Simulation summary

Crystal  Symmetry  Case  Functional  Remark  Result
decomposition of adsorbed Hf(NH)Br$_4$ to adsorbed HfBr$_4$ and adsorbed NH on Hf/N-terminated HfN(100)  -  -  rev-vdW-DF2  this method missed its lab check; the saddle has no imaginary mode on a rigid slab; the barrier may be too low, as DFT didn't follow the whole path  barrier height from the adsorbed reactant to the transition state 1.99 eV
inward diffusion of H on ferromagnetic Ni (111)  -  surface-to-subsurface absorption (depth ≤2.15 Å) of the weakest-bound H from a 10.5 nm⁻² layer (5 per cell), most stable site to most stable site, other adatoms kept on the surface, no tunneling correction  rev-vdW-DF2 + harmonic transition-state theory  not checked against measurements  log₁₀(k/s⁻¹) at 200 °C 4.0; log₁₀(k/s⁻¹) at 300 °C 5.6; log₁₀(k/s⁻¹) at 400 °C 6.7
amorphous ZrO$_2$/amorphous Al$_2$O$_3$ heterostructure  -  Zr atom (bonded to 6 O at 2.06 to 2.33 Å and 1 Al at 3.19 Å; 2.3 Å from the defect's centre; 0.6 Å into the amorphous ZrO2 from the interface) at an O vacancy (charge 0; 0.9 Å into the amorphous Al2O3 from the interface) in a stack  r²SCAN ΔSCF on HSE06 geometries  atoms' shifts narrowly missed their lab check; one small model of the interface; includes a wider rearrangement of the stack  Zr 3d BE shift (reference: mean peak position inside the amorphous ZrO$_2$, defect absent) -0.35 eV
α-cristobalite SiO2(101) with 4.9 single silanols per nm²  -  etch step (*O)2(*S)SiF + HF(g) + NH3(g) → (*O)(*S)SiF2 + *OH + NH3(g) (HF breaking the Si-O back bond, with NH3 as the proton's relay; S in place of one of the site's O neighbours), 1.63 nm² cell  rev-vdW-DF2//r²SCAN+rVV10  r2SCAN+rVV10 missed its lab check on barriers; a better way to the gas may need less; a higher saddle may lie on the way; the saddle covers only a later part of the step  largest cumulative energy rise from any state to a later one on the reaction and desorption pathway 1.77 eV
the reaction SiI2OC(CH3)(CHC(CH3)(O))* → acac* + SiI2* on Co/Si-terminated CoSi2(110)  -  acac: acetylacetonate  harmonic transition-state theory on r²SCAN+rVV10//rev-vdW-DF2  the same calculation in rev-vdW-DF2 missed its lab check on barriers  lg(k$_{fwd}$/s⁻¹) at 200 °C 6.9; lg(k$_{fwd}$/s⁻¹) at 300 °C 7.8; lg(k$_{fwd}$/s⁻¹) at 400 °C 8.4
interstitial O in non-crystalline Ga$_2$O$_3$  -  site where the 0 charge state forms a peroxide anion, each O coordinated to two Ga, at 1.97 and 1.98 Å for one O and 1.94 and 1.95 Å for the other  HSE06  a learned potential made the glass; not checked against measurements, and a related check on crystals missed; a single hole may be bound too weakly; one site in one model; includes a lasting rearrangement of the glass  effective correlation energy U -0.76 eV
α-Al$_2$O$_3$  -  pair made of a Mg dopant on an Al site and an Y dopant on an Al site, charge 0, spin 1/2, about C1 symmetry, nucleus: Al with 6 O at 1.85 to 1.98 Å, 1.87 Å from the atom with the most spin  r²SCAN on HSE06 geometries  the isotropic part lacks core polarization  a$_{iso}$(²⁷Al) -14.8 MHz; b(²⁷Al) = (A$_∥$ − A$_{iso}$)/2 0.67 MHz
intermediate in the aqueous cleavage of the In-As bond of In(OH)$_2$(H$_2$O)-AsH$_2$ (a cluster model of InAs) by acid hydrolysis with H$_3$O⁺  -  6 further explicit waters, etchant at 1 mol/L, hydrolysis; at this point: with the bond whole and no new group other than water on the metal  B3LYP-D4/C-PCM  -  In-As bond distance (bond to the leaving group) 2.764 Å
interstitial O in amorphous In-Ga-Zn oxide (In:Ga:Zn = 3:2:1)  -  charge 0, as a peroxide ion, with O bonded to Ga at 1.88 Å, In at 2.26 Å, and O bonded to In at 2.10 Å, In at 2.24 Å  r²SCAN  a learned potential made the glass  O–O bond length 1.470 Å; highest harmonic LVM wavenumber of the defect in a rigid host 901 1/cm; mean QTAIM charge of those O atoms -0.70 e
AlSb  F-43m  Ge dopant on an Al site, q = -1, Ge relaxed off-site to a vacancy–interstitial-like geometry, no electron–phonon scattering, defect density 1e20 cm⁻³  PBEsol (partly with r²SCAN force constants) + T-matrix and Boltzmann transport  the same calculation in r2SCAN missed its lab check on dopants that give free carriers; the defect's scattering is probably a little low; from a small supercell, whose images affect the defect strongly  thermal conductivity (lattice part, 200 K) 20.6 W/m-K; thermal conductivity (lattice part, 400 K) 12.2 W/m-K; thermal conductivity (lattice part, 600 K) 8.88 W/m-K
gas-phase reaction Ti(N(CH3)2)4 + SiH3NHSiH3 → Ti(N(SiH3)2)(N(CH3)2)3 + HN(CH3)2  -  second reactant: a molecular model of an imide bridge; surface modeled: silicon nitride  PW6B95-D3(BJ) on a saddle from the learned potential OrbMol-v2  not checked against measurements; DFT didn't confirm this saddle  E$_{el}$(TS) − E$_{el}$(separated reactants) for singlet step 1 of 2 15.8 kJ mol⁻¹
ZnO:H (P6₃mc) with [H] = 5.9×10²⁰ cm⁻³ (1.39% of O sites)  -  periodic neutral impurities, r2SCAN lattice of the undoped host, spin-orbit coupling neglected  LAK on r²SCAN geometries  not checked against measurements  Fermi level relative to the conduction band minimum of the undoped host at the same electron concentration with a jellium background 0.836 eV